Simulation summary

CuAlSi2As4 [I-4], temperature: 300, carriers: holes, doping: 18
functional: AMSET in r²SCAN with spin-orbit coupling
S (AMSET, p = 10¹⁸ cm⁻³, T = 300 K): 436 μV/K